First-principles data

Task: estimate the r2SCAN on HSE06 geometries result for a pair made of an O self-interstitial and Si replacing Hf in ordered Hf0.5Zr0.5O2 (space group Pc) (polar orthorhombic phase, Hf and Zr in alternate (001) planes, charge +1, spin 1/2, about C1 symmetry, nucleus: Hf with 7 O at 2.02 to 2.28 Å, 3.1 Å from the atom with the most spin) (remark: this charge is never the stable one).
Answer: Voronoi spin population of the atom 0.009 electrons

Task: estimate the r2SCAN on HSE06 geometries result for a pair made of a substitutional N atom and a substitutional N atom in C (space group Fd-3m) (charge +1, spin 1/2, about D3d symmetry, nucleus: C with 4 C at 1.54 Å, 4.36 Å from the atom with the most spin, mean of 6 alike).
Answer: Voronoi spin population of the atom 0.000 electrons